{"compound": "Ca3Pd2Sn3", "space_group": "P-1", "system": "neutral Sn vacancy (3-fold site), 32-atom cell", "method": "vdW-DF3-opt2", "DOS within ~0.4 eV of EF [states/eV per atom]": 0.436}
{"compound": "CsAuTeSe2", "space_group": "C2/c", "system": "(001) surface, 3.6 Å film", "method": "PBEsol+D3", "E_vac − E_VBM [eV]": 4.7}